[r2SCAN meta-GGA] SiC [C2/m], -1.2% uniaxial strain along [100]: calculated lowest direct band-gap energy E_dir = 1.180 eV; vs expt.: unstrained SiC (3C, F-43m): smallest direct gap = 6.0 eV (298 K)
[DFT (PBEsol)] CaCu4Tl [F-43m] (remark: without LO-TO splitting): ω_max(Γ) = 249 cm^-1
[DD-RSH-CAM] MgCdSe2 [I-42d]: calculated electronic band gap = 3.11 eV
[r2SCAN meta-GGA] In5GaS8 [I-4], -2% uniaxial strain along [110] (remark: doubtful: the cell's symmetry or starting geometry may have kept it from a lower structure): DOS within ~0.4 eV of E_F = 0.218 states/eV per atom, total energy per atom referenced to zero strain = 2.808 meV atom⁻¹, σ_uniaxial (tensile > 0) = -0.205 GPa
[DFT-LDA] InSbSSe2 [P3m1]: atomic volume = 24.1 Å³/atom
[r2SCAN meta-GGA] ScTiAu4Al2 [P4/mmm]: atomic volume = 17.0 Å³/atom
[MACE-MPA-0 (machine-learned potential)] TiHg [Pmma], on the lattice of TiAu (remark: without LO-TO splitting): ω_max(Γ) = 246 cm^-1
[r2SCAN meta-GGA] Fr2AgBiCl6 [Fm-3m]: reciprocal of the direction-averaged inverse hole effective mass = 0.452 m_0
[MN15] MgCdHg4Te6 [P3m1], +1.5% biaxial strain in the (0001) plane: calculated electronic band gap = 1.05 eV
[SevenNet-l3i5 (machine-learned potential)] Nb3Cr [P4/mmm]: second-order elastic constant C11 = 242.3 GPa, second-order elastic constant C12 = 152.7 GPa, second-order elastic constant C13 = 140.2 GPa, second-order elastic constant C33 = 176.8 GPa, second-order elastic constant C44 = -3.84 GPa
[HSE06 hybrid DFT] ScGaSb2S6 [Pm]: calculated electronic band gap = 1.50 eV
[DFT (PBEsol)] NaScBi2O6 [R3], +1.5% biaxial strain in the (0001) plane (remark: doubtful): mean high-frequency relative permittivity = 7.187, n_avg (long-wavelength limit, mean over directions) = 2.681